According to r2SCAN+rVV10, diamond(111), with one H on each top C atom, after replacing 13.7 H per nm² by Cl (0.88 nm² slab cell) (remark: this coverage is unstable against its neighbours, or a lower structure was missed) has a number of broken back bonds in the cell of 0.